{"compound": "bare AlN(10-10)", "system": "band of the umbrella of CH3 bonded to N (mixed with the antisymmetric deformation of CH3 bonded to N; 7 modes per cell) at the reacting site after the step Hf(NMe2)4 → Hf(NMe2)3* + NMe2*, 0.9 nm² cell", "method": "DFT-PBEsol", "remark": "the product may have lower forms", "harmonic wavenumber (intensity-weighted mean) [cm-1]": 1361}
{"compound": "Ga3AlP4", "space_group": "P-43m", "system": "Ir on Ga's site, an ordered alloy", "method": "DD-RSH-CAM", "remark": "a charge may not be stable", "highest stable charge [e]": 2, "lowest stable charge [e]": -2}